## low-density amorphous InGaZnO4 (5.53 g/cm³), O atom (bonded to 3 In and 1 Zn; 3.57 Å from the defect) at interstitial H (charge +1; as a hydroxyl; nearest metals In at 2.6 Å, In at 2.6 Å, In at 2.7 Å, Ga at 2.8 Å and Ga at 2.8 Å)
HSE06 on r2SCAN geometries results
remark: such values missed their lab check; a learned potential made the glass; includes a lasting rearrangement of the glass
oxygen-17 quadrupolar coupling C_Q: -2.67 MHz